Computed values

Crystal & Space group & Case & Functional & γ_surf [J m-2] \\
\hline
calcium gadolinium antimonide CaGdSb & I4/mmm, no. 139 & (001) slab & DFT-r2SCAN & 0.49 \\
Li3Cd2In3 & R3m & (01-15) surface & r2SCAN+rVV10 & 0.62 \\
hafnium iridium germanide Hf₂IrGe & P2₁/m, no. 11 & (012) slab & DFT-r2SCAN & 1.51 \\
intermetallic Li₂SrBi₂ & P4/nmm, no. 129 & (112) slab & DFT-r2SCAN & 0.50 \\
Sn₂OF₅ & C2/m, no. 12 & (201̄) slab & r2SCAN+rVV10 & 0.58 \\
GeSiSe₃ & C2/m, no. 12 & (001) slab & r2SCAN+rVV10 & 0.14 \\
SnCd₂GeP₄ & I4̄, no. 82 & (211) slab & DFT-r2SCAN & 0.75 \\
Zr2CuSi4 & Cmcm & (061) surface & DFT-r2SCAN & 1.65 \\